First-principles data

Calculations on the (11-20) surface plane of As4 Ga4 In1 N1 (space group R3m, No. 160) (film thickness 3.9 Å) with DFT (r2SCAN) yield a surface energy γ of 0.5 J m⁻². With AM05, we obtain for a neutral interstitial carbon atom in Au3 Ni1 (space group P4/mmm, No. 123) (calculated in a cell of 32 atoms) (remark: doubtful: the average over energy may be far from the value at the Fermi level itself, and can even change the other way) a density of states within about 0.4 eV of the Fermi energy of 0.579 states/eV per atom. Calculations on a neutral missing gold atom (14-fold site) in Au8 Ba1 Cu4 (space group C2/m, No. 12) (calculated in a cell of 26 atoms) with hybrid DFT (HSE06) yield a density of states within about 0.4 eV of the Fermi energy of 0.206 states/eV per atom. With rev-vdW-DF2, we obtain for a neutral missing zinc atom (site 1 of 8) in S2 Se1 Te1 Zn4 (space group P3m1, No. 156) (pure-element reservoirs, 48-atom supercell) (remark: doubtful: it includes the strain energy of another functional's geometry) an E_f of 1.7 eV. Calculations on the (11-20) surface plane of Sc3 Zr1 (space group P-6m2, No. 187) (film thickness 6.5 Å) with r²SCAN+SOC yield an electron work function of 3.1 eV. With PET-MAD-S 1.6 (machine-learned potential), we obtain for C2 N3 Ti5 (space group Immm, No. 71) a bulk modulus B_0 of 258 GPa. Calculations on a sulfur-for-nitrogen substitution (site 1 of 5) in C1 N5 Ta5 W1 (space group Pm, No. 6) (1 out of 10) with DFT (PBEsol) yield a substitutional energy of 3.0 eV. With DFT (r2SCAN), we obtain for a neutral Pd vacancy in Sc5Pd4Ge6 (space group C2/m) (30-atom cell) a density of states within about 0.4 eV of the Fermi energy of 0.324 states/eV per atom. Calculations on a rhenium-for-magnesium substitution in wolframite-type MgMoO4 (1 out of 4) with TASK (remark: doubtful: the moment doesn't fit the electron count, so bands are partly filled on this k-mesh) yield a total spin magnetic moment of the cell of 2.17 Bohr magnetons and a maximum site-projected spin moment of 2.372 Bohr magnetons. Calculations on Ba1 Ge1 Pd2 (space group P63/mmc, No. 194) with DFT-LDA yield a density of states within about 0.4 eV of the Fermi energy of 0.560 states/eV per atom. Calculations on Al1 N1 with r²SCAN+D3(BJ) yield a theoretical widest band gap in the vicinity of the Fermi level of 4.960 eV and a theoretical E_LUMO − E_HOMO of 4.960 eV. Experiment gives it a band gap of 6.2 eV (2H, direct). Calculations on a niobium-for-indium substitution in tetragonal AgInSe2 (1 out of 8) with PET-OMat-S (machine-learned potential) yield a substitutional energy of 0.9 eV. With r²SCAN+SOC, we obtain for La3Au2Ag3 (space group P-62m) a density of states within about 0.2 eV of the Fermi energy of 0.737 states/eV per atom. With hybrid DFT (HSE06), we obtain for the (010) surface plane of Cl3 Hg1 Tl1 (space group Pnma, No. 62) (film thickness 4.3 Å) an electron affinity (EA) of 3.4 eV. With rev-vdW-DF2, we obtain for a neutral Pd vacancy (site 2 of 2) in Pd6InSb (space group P4/mmm) (32-atom cell) a density of states within about 0.4 eV of the Fermi energy of 0.450 states/eV per atom. With hybrid DFT (HSE06), we obtain for the (010) surface plane of Ag1 Bi2 F1 O3 (space group P21/m, No. 11) (film thickness 3.5 Å) a mean nearest-neighbour (NN) spacing of 2.069 angstrom, a slab thickness d between the centres of the outermost atoms of 1.916 angstrom and a shortest nearest-neighbor distance of 2.040 angstrom.